Task: estimate the r²SCAN+U result for KTi2F7 [P2/m, monoclinic].
Answer: cell volume per atom 13 A^3/atom

Task: estimate the r²SCAN result for MgZnO2 [Pna21] (at 300 K).
Answer: phonon frequency at 50% of cumulative κ$_{lat}$ (grain size 100 nm) 97 cm-1 and phonon frequency at 90% of cumulative κ$_{lat}$ (grain size 100 nm) 233 cm-1

Task: estimate the HSE06+SOC result for electrons in MgZn2P2 [P-3m1].
Answer: Seebeck coefficient (1e+18 cm⁻³ doping, 900 K) -632 μV/K, Seebeck coefficient (1e+19 cm⁻³ doping, 900 K) -437 μV/K, Seebeck coefficient (1e+20 cm⁻³ doping, 900 K) -248 μV/K and Seebeck coefficient (1e+21 cm⁻³ doping, 900 K) -103 μV/K

Task: estimate the r²SCAN+rVV10 result for monoclinic AsGa$_{3}$Se$_{2}$Te [Cm] (T/K = 600).
Answer: κ$_{ph}$ ∥ a 2.8 W/m-K, lattice thermal conductivity along the b axis 3.8 W/m-K and phonon thermal conductivity parallel to c 2.7 W/m-K

Q: What does r²SCAN give for trigonal Ba$_{3}$HfO$_{9}$Zr$_{2}$ [P$\bar{3}$m1]?
A: The barium phonon band centre is 97 cm-1, the hafnium phonon band centre is 165 cm-1, the zirconium phonon band centre is 234 cm-1 and the oxygen phonon band centre is 364 cm-1.

Q: What does r²SCAN give for Sr6AlIr2O12 [C2/m]?
A: The strontium phonon band centre is 140 cm-1, the aluminum phonon band centre is 372 cm-1, the iridium phonon band centre is 205 cm-1 and the oxygen phonon band centre is 388 cm-1.

Q: What does r²SCAN+rVV10 give for orthorhombic ClErS [Pmmn] (T/K = 600)?
A: The lattice thermal conductivity (k$_{L}$) is 2.4 W/m-K, the lattice contribution to thermal conductivity in the isotopically pure limit is 2.4 W/m-K, the lattice thermal conductivity κ$_{L}$ for 100 nm grains is 1.9 W/m-K, the phonon thermal diffusivity D$_{ph}$ is 1.5 mm²/s, the constant-volume heat capacity is 1.58 MJ/(m³ K) and the mode-heat-capacity-weighted average anharmonic linewidth as a percentage of frequency is 4.0.

Task: estimate the HSE06+SOC result for electrons in the conduction band of monoclinic Sb$_{4}$Se$_{3}$Te$_{3}$ [Cm].
Answer: Seebeck coefficient (1e+18 cm⁻³ doping, 600 K) -39 μV/K, Seebeck coefficient (1e+19 cm⁻³ doping, 600 K) -150 μV/K and Seebeck coefficient (1e+20 cm⁻³ doping, 600 K) -93 μV/K